We ran optB86b-vdW on r2SCAN geometries on Pd impurity in tantalum nitride TaN (space group P-6m2) (chemical potentials bounded by the elemental phases or spontaneous vacancy formation, competing compounds not considered) (remark: not checked against measurements) and found that its equilibrium interstitial diffusion activation energy Q in the Ta-rich limit, measured from its lowest-energy site is 10.05 eV and its equilibrium interstitial diffusion activation energy Q in the N-rich limit, measured from its lowest-energy site is 12.71 eV.
When dissolved Be in NbN (space group P-6m2) (rich limits set by the pure elements or spontaneous vacancies, ignoring other compounds) is calculated with r²SCAN (remark: not checked against measurements), the equilibrium interstitial diffusion activation energy Q in the Nb-rich limit, measured from its lowest-energy site is 5.10 eV and the equilibrium interstitial diffusion activation energy Q in the N-rich limit, measured from its lowest-energy site is 6.27 eV.
When W impurity in molybdenum carbide MoC (space group P-6m2) (chemical potentials bounded by the elemental phases or spontaneous vacancy formation, competing compounds not considered) is calculated with r²SCAN (remark: not checked against measurements), the equilibrium interstitial diffusion activation energy Q in the Mo-rich limit, measured from its lowest-energy site is 12.67 eV and the equilibrium interstitial diffusion activation energy Q in the C-rich limit, measured from its lowest-energy site is 13.09 eV.
We ran RPBE on r2SCAN geometries on dissolved Cr in Ni2Si (space group Pnma) (rich limits set by the pure elements or spontaneous vacancies, ignoring other compounds) (remark: not checked against measurements) and found that its equilibrium interstitial diffusion activation energy Q in the Ni-rich limit, measured from its lowest-energy site is 4.10 eV and its equilibrium interstitial diffusion activation energy Q in the Si-rich limit, measured from its lowest-energy site is 4.40 eV.
We ran optB86b-vdW on r2SCAN geometries on dissolved Pd in IrSi (space group Pnma) (rich limits set by the pure elements or spontaneous vacancies, ignoring other compounds) (remark: not checked against measurements) and found that its equilibrium interstitial diffusion activation energy Q in the Ir-rich limit, measured from its lowest-energy site is 3.31 eV and its equilibrium interstitial diffusion activation energy Q in the Si-rich limit, measured from its lowest-energy site is 4.60 eV.
When Ga impurity in iridium oxide IrO2 (space group P42/mnm) (chemical potentials bounded by the elemental phases or spontaneous vacancy formation, competing compounds not considered) is calculated with RPBE on r2SCAN geometries (remark: not checked against measurements), the equilibrium interstitial diffusion activation energy Q in the Ir-rich limit, measured from its lowest-energy site is 5.14 eV and the equilibrium interstitial diffusion activation energy Q in the O-rich limit, measured from its lowest-energy site is 6.96 eV.
We ran r²SCAN on Ta impurity in molybdenum phosphide MoP (space group P-6m2) (chemical potentials bounded by the elemental phases or spontaneous vacancy formation, competing compounds not considered) (remark: not checked against measurements) and found that its equilibrium interstitial diffusion activation energy Q in the Mo-rich limit, measured from its lowest-energy site is 8.66 eV and its equilibrium interstitial diffusion activation energy Q in the P-rich limit, measured from its lowest-energy site is 10.08 eV.
We ran r²SCAN on Ta impurity in niobium silicide NbSi2 (space group P6222) (chemical potentials bounded by the elemental phases or spontaneous vacancy formation, competing compounds not considered) (remark: not checked against measurements) and found that its equilibrium interstitial diffusion activation energy Q in the Nb-rich limit, measured from its lowest-energy site is 5.40 eV and its equilibrium interstitial diffusion activation energy Q in the Si-rich limit, measured from its lowest-energy site is 7.01 eV.
When dissolved Pd in Zr (space group P63/mmc) is calculated with PBEsol on r2SCAN geometries (remark: the same calculation in r2SCAN missed its lab check), the activation energy for interstitial diffusion at equilibrium, referenced to the most stable site is 1.63 eV.
When Sb impurity in tantalum carbide TaC (space group Fm-3m) (chemical potentials bounded by the elemental phases or spontaneous vacancy formation, competing compounds not considered) is calculated with optB86b-vdW on r2SCAN geometries (remark: not checked against measurements), the equilibrium interstitial diffusion activation energy Q in the Ta-rich limit, measured from its lowest-energy site is 11.78 eV and the equilibrium interstitial diffusion activation energy Q in the C-rich limit, measured from its lowest-energy site is 12.38 eV.
We ran RPBE on r2SCAN geometries on Ge impurity in tungsten carbide W2C (space group P-31m) (chemical potentials bounded by the elemental phases or spontaneous vacancy formation, competing compounds not considered) (remark: not checked against measurements) and found that its equilibrium interstitial diffusion activation energy Q in the W-rich limit, measured from its lowest-energy site is 3.16 eV and its equilibrium interstitial diffusion activation energy Q in the C-rich limit, measured from its lowest-energy site is 3.21 eV.
When dissolved Al in NiSi2 (space group Fm-3m) (rich limits set by the pure elements or spontaneous vacancies, ignoring other compounds) is calculated with PBEsol on r2SCAN geometries (remark: not checked against measurements), the equilibrium interstitial diffusion activation energy Q in the Ni-rich limit, measured from its lowest-energy site is 5.83 eV and the equilibrium interstitial diffusion activation energy Q in the Si-rich limit, measured from its lowest-energy site is 5.15 eV.
We ran optB86b-vdW on r2SCAN geometries on Nb impurity in hafnium carbide HfC (space group Fm-3m) (chemical potentials bounded by the elemental phases or spontaneous vacancy formation, competing compounds not considered) (remark: not checked against measurements) and found that its equilibrium interstitial diffusion activation energy Q in the Hf-rich limit, measured from its lowest-energy site is 11.21 eV and its equilibrium interstitial diffusion activation energy Q in the C-rich limit, measured from its lowest-energy site is 12.63 eV.
We ran RPBE on r2SCAN geometries on Os impurity in titanium boride TiB2 (space group P6/mmm) (chemical potentials bounded by the elemental phases or spontaneous vacancy formation, competing compounds not considered) (remark: not checked against measurements; may not be converged with the cell's size; this route is in doubt) and found that its equilibrium interstitial diffusion activation energy Q in the Ti-rich limit, measured from its lowest-energy site is 8.03 eV and its equilibrium interstitial diffusion activation energy Q in the B-rich limit, measured from its lowest-energy site is 11.14 eV.
When Ti impurity in tungsten carbide WC (space group P-6m2) (chemical potentials bounded by the elemental phases or spontaneous vacancy formation, competing compounds not considered) is calculated with optB86b-vdW on r2SCAN geometries (remark: not checked against measurements), the equilibrium interstitial diffusion activation energy Q in the W-rich limit, measured from its lowest-energy site is 10.86 eV and the equilibrium interstitial diffusion activation energy Q in the C-rich limit, measured from its lowest-energy site is 11.35 eV.
When dissolved Rh in Hf (space group P63/mmc) is calculated with r²SCAN (remark: this method missed its lab check), the activation energy for interstitial diffusion at equilibrium, referenced to the most stable site is 1.71 eV.